1. HfSnS2Te2 (P3m1), -0.5% (0001) biaxial strain: PBE+D3(BJ) V/N 26.2 Å^3/atom
2. LiBSiSe4 (I-4): SevenNet-l3i5 (machine-learned potential) lowest Γ-point phonon frequency excluding acoustic modes (imaginary reported as negative) 74.59 1/cm
3. tetragonal perovskite PbTiO3, uniaxial strain ε = -2.25% along [001]: PBE calculated Eg 1.89 eV
4. YGa3N4 (Cmmm): r²SCAN+rVV10 calculated Eg 0.00 eV
5. HfSSe (C2/m): PBE+D3(BJ) lowest Γ-point phonon frequency excluding acoustic modes (imaginary reported as negative) 55.10 1/cm
6. L11 PtCu, +1% (0001) biaxial strain: r2SCAN V/N 13.8 Å^3/atom
7. MnFe6Pt (Cmmm), 3 GPa: PW91 electronic DOS in a window of about ±0.2 eV centered on the Fermi energy 0.895 states/eV per atom, near-EF spin polarization 15.91 %, maximum spin magnetic moment on a single atom 2.584 μB
8. Sr2OBr2 (Cmmm): WC V/N 25.4 Å^3/atom
9. LaThW2B8 (Amm2), -0.75% (001) biaxial strain: SevenNet-0 (machine-learned potential) strain energy 1.084 meV atom⁻¹, mean biaxial stress (tension positive) -2.048 GPa
10. GaF3 (R-3c), in the AlF3 lattice: PBE lowest Γ-point phonon frequency excluding acoustic modes (imaginary reported as negative) 149.8 1/cm, ε∞ (isotropic average) 2.370, n_avg (long-wavelength limit, mean over directions) 1.539, birefringence (ne − no) -0.008 [observed: unstrained GaF3 (R-3c): refractive index 1.457 (at 589 nm, only one index listed)]
11. marcasite-type OsSb2, uniaxial strain ε = -1% along [100]: r2SCAN calculated Eg 0.52 eV [observed: unstrained OsSb2 (Pnnm): band gap 0.2 eV]
12. Mg3Cd3S4Se2 (Cm): PBE0@PBE calculated minimum direct band gap 2.182 eV
13. B3AsSb2 (P3m1): PET-OMAD-S (machine-learned potential) G_VRH 79.59 GPa, Young's modulus (Voigt–Reuss–Hill average) 193.4 GPa, elastic stiffness constant C11 222.0 GPa, elastic stiffness constant C12 71.30 GPa, elastic stiffness constant C13 40.73 GPa, elastic stiffness constant C33 269.9 GPa
14. Ta2NbN3 (P-6m2): r2SCAN electronic DOS in a window of about ±0.4 eV centered on the Fermi energy 0.061 states/eV per atom
15. SnGe2O6 (C2), +1.2% (001) biaxial strain: TPSS (remark: doubtful) directionally averaged hole effective mass (harmonic mean) 4.902 m0
16. Sn2PtSe6 (P-3m1), uniaxial strain ε = -2.4% along [11-20]: PBE+D3(BJ) mean transverse strain ε_trans 0.902 %